{"compound": "hafnium silicate (HfSiO4)", "space_group": "I4_1/amd, No. 141", "system": "gold interstitial defect", "method": "r2SCAN", "remark": "this charge state isn't settled", "Bader charge of the Au atom (defect charge -3) [e]": -1.41, "Bader charge of the Au atom (defect charge -4) [e]": -1.57, "Bader charge of the Au atom (defect charge -5) [e]": -1.67}
{"compound": "hexagonal germanium dioxide", "system": "gold replacing germanium", "method": "r2SCAN", "Bader charge of the Au atom (defect charge +4) [e]": 1.38, "Bader charge of the Au atom (defect charge +3) [e]": 1.18, "Bader charge of the Au atom (defect charge 0) [e]": 1.36, "Bader charge of the Au atom (defect charge -1) [e]": 1.19, "Bader charge of the Au atom (defect charge -3) [e]": 0.75}
{"compound": "stibnite antimony trisulfide", "space_group": "Pnma, No. 62", "system": "gold replacing antimony, 4c site, 6-fold coordinated by sulfur, average site–S distance 2.84 Å", "method": "r2SCAN+rVV10", "Bader charge of the Au atom (defect charge +2) [e]": 0.40, "Bader charge of the Au atom (defect charge 0) [e]": 0.40, "Bader charge of the Au atom (defect charge -2) [e]": 0.13}
{"compound": "ordered Ga0.25Al0.75P", "space_group": "P-43m, No. 215", "system": "gold replacing aluminum, alloy with an ordered atomic arrangement", "method": "r2SCAN", "remark": "this charge state isn't settled", "Bader charge of the Au atom (defect charge 0) [e]": -0.14}